{"formula": "diamond cubic Si", "case": "Ag_{Si}-H_{i}, in its lowest form at each charge", "xc": "HSE06", "change in formation energy at a hydrostatic volume change of -1.5% (charge +1, Fermi level at the valence band top) [meV]": 86, "change in formation energy at a hydrostatic volume change of +1.5% (charge +1, Fermi level at the valence band top) [meV]": -89, "change in formation energy at -2% biaxial strain in the (001) plane in the most favourable orientation (charge +1, Fermi level at the valence band top) [meV]": 13, "change in formation energy at +2% biaxial strain in the (001) plane in the most favourable orientation (charge +1, Fermi level at the valence band top) [meV]": -235, "change in formation energy at -1% strain under uniaxial stress along [110] in the most favourable orientation (charge +1, Fermi level at the valence band top) [meV]": 16, "change in formation energy at +1% strain under uniaxial stress along [110] in the most favourable orientation (charge +1, Fermi level at the valence band top) [meV]": -95}
{"formula": "β-Ga2O3", "case": "Be_{Ga}-Ca_{Ga}, in its lowest form at each charge", "xc": "HSE06", "remark": "not checked against measurements", "change in formation energy at a hydrostatic volume change of -1.5% (charge 0) [meV]": 122, "change in formation energy at a hydrostatic volume change of +1.5% (charge 0) [meV]": -134, "change in formation energy at -2% biaxial strain in the (001) plane (charge 0) [meV]": 312, "change in formation energy at +2% biaxial strain in the (001) plane (charge 0) [meV]": -390, "change in formation energy at -1% strain under uniaxial stress along [100] (charge 0) [meV]": 74, "change in formation energy at +1% strain under uniaxial stress along [100] (charge 0) [meV]": -81}